Computed values

HSE06 on r2SCAN geometries gives P42/mnm SnO$_2$ with [S_O] = 1.1×10²¹ cm⁻³ (2.08% of O sites) (periodic array of neutral dopants, at the undoped r2SCAN lattice, site symmetry m, no spin-orbit coupling) (remark: not checked against measurements) a calculated band gap of the undoped host of 2.828 eV.
HSE06 on r2SCAN geometries gives SiC (polytype 3C, space group F-43m, dopant In, Si-site dopant occupancy 6.25%, concentration 3.0×10²¹ cm⁻³) (periodic array of neutral dopants, at the undoped r2SCAN lattice, no spin-orbit coupling) (remark: not checked against measurements) a calculated band gap of the undoped host of 2.223 eV.
HSE06 on r2SCAN geometries gives rhombohedral InGaZnO$_4$ (R3m) with B substituting for 25% of the In (3.1×10²¹ dopants per cm³) (crystal with Ga and Zn in separate layers, periodic array of neutral dopants, at the undoped r2SCAN lattice, site symmetry m, no spin-orbit coupling) (remark: not checked against measurements) a calculated band gap of the undoped host of 2.996 eV.
LAK on r2SCAN geometries gives bulk SiGe (F-43m) in which 0.926% of the silicon sites are occupied by tin (impurity density 2.2×10²⁰ cm⁻³) (ordered alloy, periodic array of neutral dopants, at the undoped r2SCAN lattice, no spin-orbit coupling) (remark: not checked against measurements) a calculated band gap of the undoped host of 1.112 eV and a calculated gap between the doped cell's filled and empty bands (at the sampled k-points) of 1.096 eV.
DFT-r2SCAN predicts that heavily arsenic-doped germanium (Fd-3m, 3.12% of sites substituted, 1.4×10²¹ cm⁻³) (periodic array of neutral dopants, at the undoped r2SCAN lattice, no spin-orbit coupling, conduction band edge taken at L) (remark: not checked against measurements; the band edge that is followed isn't the host's outermost in this method) has a calculated band gap of the undoped host of 0.448 eV.
LAK on r2SCAN geometries predicts that Bi-substituted Si$_3$Ge (P-4m2, 6.25% of Ge atoms replaced, dopant density 7.5×10²⁰ cm⁻³) (ordered alloy, periodic array of neutral dopants, at the undoped r2SCAN lattice, no spin-orbit coupling) (remark: not checked against measurements) has a calculated band gap of the undoped host of 0.929 eV.